First-principles data

Formula & Symmetry & Method & Real permittivity ε′ at 633 nm & Imaginary permittivity ε″ at 633 nm \\
\hline
tetragonal Hf$_{2}$FeSi$_{2}$ & P4/mbm, #127 & r2SCAN & 5.6 & 19 \\
tetragonal Ni$_{2}$VGa & I4/mmm, #139 & r2SCAN & 11 & 20 \\